First-principles data

Calculations on PrCu5Fe4Ge4 [I4/mcm, No. 140] with DFT-PBE yield a lattice constant a of 8.183 Å and a cell parameter along the c axis of 12.00 Å.